Calculated properties

Calculations on the reaction (CH3)2NNH2* → CH3N(CH2)NH2* + H* on Ru(0001) precovered with 0.6 p-cymene per nm² (1.59 nm² cell, cymene: p-cymene) with rev-vdW-DF2 (remark: this method missed its lab check on clean surfaces' barriers) yield an activation energy from the adsorbed reactant of 0.62 eV.